{"formula": "orthorhombic potassium cyanide", "sg": "Pmmn", "xc": "r2SCAN", "conduction-band Fröhlich electron–phonon coupling constant": 6.89, "hole Fröhlich coupling constant": 11.5, "average LO phonon energy [meV]": 28}